Simulation summary

r2SCAN0+SOC run on tetragonal Na2SeO4 (I-42m, no. 121), constrained to the Na2TeO4 lattice finished: calculated VBM–CBM gap = 6.78 eV
r2SCAN meta-GGA run on InAl3PSb3 (R3m) finished: calculated VBM–CBM gap = 0.67 eV
rev-vdW-DF2 run on 3R graphite (C), (0001) in-plane biaxial strain of -1.2% finished: calculated VBM–CBM gap = 0.00 eV; vs measured: unstrained C (phase not stated): band gap 5.47 eV (300 K)
HSE06 hybrid DFT run on tetragonal Nb2VRh (P4/mmm, no. 123), (001) in-plane biaxial strain of +1.5% finished: calculated VBM–CBM gap = 0.00 eV
HSE06 hybrid DFT run on WMoO6 (R3m), at 8 GPa finished: calculated VBM–CBM gap = 3.26 eV
DFT (PBEsol) run on hexagonal CaNi3Al2 (P6/mmm, no. 191) finished: calculated VBM–CBM gap = 0.00 eV
PBEsol0 run on orthorhombic ordered Cd0.6Hg0.4S0.2Te0.8 (Imm2, no. 44) finished: calculated VBM–CBM gap = 1.14 eV
GAM run on CdZn4Se4Te (R3m) finished: calculated VBM–CBM gap = 0.00 eV
TASK run on wurtzite AlAs (remark: doubtful: the k-points may have missed a band edge, or a crossing of bands) finished: calculated VBM–CBM gap = 2.89 eV; vs measured: AlAs (F-43m): band gap 2.15 eV (300 K)
HSE06 hybrid DFT run on HgTe (P3221), +2% biaxial strain in the (11-20) plane finished: calculated VBM–CBM gap = 1.56 eV; vs measured: unstrained HgTe (F-43m): band gap 0.0 eV (300 K)
DFT (PBEsol) run on tetragonal NiZn3 (I4/mmm, no. 139) finished: calculated VBM–CBM gap = 0.00 eV
r2SCAN meta-GGA run on cubic HfCu2In (Fm-3m, no. 225) finished: calculated VBM–CBM gap = 0.00 eV
DFT-LDA run on MgO (Fm-3m), +1.5% uniaxial strain along [111], other dimensions held finished: calculated VBM–CBM gap = 4.58 eV; vs measured: unstrained MgO (rock-salt, Fm-3m): band gap 7.8 eV (approximate)
HSE06 hybrid DFT run on tetragonal InF (P4/nmm, no. 129) finished: calculated VBM–CBM gap = 1.69 eV
M06-SX run on triclinic ordered SiSbTe0.5Se2.5 (P1, no. 1), P = 2 GPa finished: calculated VBM–CBM gap = 1.09 eV
HSE06 hybrid DFT run on Cd3Zn2S4Te (Imm2) finished: calculated VBM–CBM gap = 1.31 eV
r2SCANh run on PbSn4SeTe4 (I4mm), +3% biaxial strain in the (100) plane, other dimensions held finished: calculated VBM–CBM gap = 0.56 eV
HSE06 hybrid DFT run on orthorhombic BeHgMnTe3 (Imm2, no. 44) (remark: not the ground state) finished: calculated VBM–CBM gap = 1.34 eV
HSE06 hybrid DFT run on hexagonal TiRhSn (P63/mmc, no. 194), constrained to the TiRhGe lattice finished: calculated VBM–CBM gap = 0.00 eV
B3LYP run on monoclinic Rb2NaGaI4 (P2/m, no. 10), P = 1 GPa finished: calculated VBM–CBM gap = 4.25 eV
N12-SX run on trigonal RbPtO6I (P312, no. 149), (11-20) in-plane biaxial strain of -1.6% finished: calculated VBM–CBM gap = 3.94 eV
HSE06 hybrid DFT run on rhombohedral ordered Sc0.5In0.25Al0.25N (R-3m, no. 166) finished: calculated VBM–CBM gap = 2.57 eV
HSE06 hybrid DFT run on alpha-AgGaO2 (R-3m, no. 166), uniaxial [1-100] strain of +3%, laterally clamped finished: calculated VBM–CBM gap = 1.97 eV; vs measured: unstrained AgGaO2 (α, delafossite, R-3m): band gap 2.38 eV
r2SCAN0 run on rhombohedral AlRhF6 (R-3, no. 148) finished: calculated VBM–CBM gap = 5.77 eV
r2SCAN+D3(BJ)-ATM run on thortveitite-type Sc2Ge2O7 (C2/m, no. 12), (100) in-plane biaxial strain of -1.5% finished: calculated VBM–CBM gap = 5.12 eV
HSE06 hybrid DFT run on Ba4N2HI (R-3m) finished: calculated VBM–CBM gap = 2.00 eV
PBEsol+SOC run on rhombohedral Li2RuBr6 (R-3, no. 148) finished: calculated VBM–CBM gap = 0.00 eV
evGW@r2SCAN run on monoclinic Ca2TaN3 (C2/c, no. 15) finished: calculated VBM–CBM gap = 2.82 eV
r2SCAN meta-GGA run on trigonal Cu3PtNi2 (P3m1, no. 156) finished: calculated VBM–CBM gap = 0.00 eV
HSE06 hybrid DFT run on hexagonal Hf4N2AsSb (P-6m2, no. 187) finished: calculated VBM–CBM gap = 0.00 eV
r2SCAN+D3(BJ) run on tetragonal BiScO2S (P4mm, no. 99) finished: calculated VBM–CBM gap = 2.07 eV
DFT (PBEsol) run on orthorhombic Hg2MgTe3 (Imm2, no. 44) finished: calculated VBM–CBM gap = 0.20 eV